compound  space group  method  result
Ca3S8Y4  C2/m, monoclinic  r²SCAN  mean Bader effective charge Q_B of Ca 1.47 e; mean Bader effective charge Q_B of Y 1.91 e; mean Bader effective charge Q_B of S -1.51 e
La6Ti3O5Se9  C2/m  r²SCAN  mean Bader effective charge Q_B of La 1.97 e; mean Bader effective charge Q_B of Ti 1.82 e; mean Bader effective charge Q_B of O -1.31 e; mean Bader effective charge Q_B of Se -1.19 e
Au3CsF12Na4  Im-3, cubic  r²SCAN  mean Bader effective charge Q_B of Cs 0.92 e; mean Bader effective charge Q_B of Na 0.91 e; mean Bader effective charge Q_B of Au 1.27 e; mean Bader effective charge Q_B of F -0.69 e
Ni5Si  Cm, monoclinic  r²SCAN  mean Bader effective charge Q_B of Ni -0.10 e; mean Bader effective charge Q_B of Si 0.51 e
Pd9PtY2  P4/mmm, tetragonal  r²SCAN  mean Bader effective charge Q_B of Y 1.73 e; mean Bader effective charge Q_B of Pd -0.36 e; mean Bader effective charge Q_B of Pt -0.25 e
Ba3In2O9Te  P-3m1, trigonal  r²SCAN  mean Bader effective charge Q_B of Ba 1.59 e; mean Bader effective charge Q_B of In 2.00 e; mean Bader effective charge Q_B of Te 3.40 e; mean Bader effective charge Q_B of O -1.35 e
AlNi2Sc3  P4/mmm, tetragonal  r²SCAN  mean Bader effective charge Q_B of Sc 1.44 e; mean Bader effective charge Q_B of Ni -1.57 e; mean Bader effective charge Q_B of Al -1.17 e
Mn2S6Te  C2/m, monoclinic  r²SCAN+rVV10  mean Bader effective charge Q_B of Mn 1.33 e; mean Bader effective charge Q_B of Te 1.28 e; mean Bader effective charge Q_B of S -0.66 e
CuSc2  Pnma, orthorhombic  r²SCAN  mean Bader effective charge Q_B of Sc 1.32 e; mean Bader effective charge Q_B of Cu -2.64 e
CoFeP  P-62m, hexagonal  r²SCAN  mean Bader effective charge Q_B of Fe 0.62 e; mean Bader effective charge Q_B of Co 0.03 e; mean Bader effective charge Q_B of P -0.65 e
gold(III) phosphate  C2/c, monoclinic  r²SCAN  mean Bader effective charge Q_B of Au 1.39 e; mean Bader effective charge Q_B of P 3.86 e; mean Bader effective charge Q_B of O -1.31 e
AlRh2Sc6  Immm, orthorhombic  r²SCAN  mean Bader effective charge Q_B of Sc 1.21 e; mean Bader effective charge Q_B of Rh -2.53 e; mean Bader effective charge Q_B of Al -2.18 e